Simulation summary

B/RuAl(110) (single adatom, bare surface) by r2SCAN+rVV10 (remark: this method missed its lab check on barriers; the program warned about an electronic state; the slab's magnetism may be an artefact) => hopping diffusion barrier E_hop along the lowest-barrier direction 1.762 eV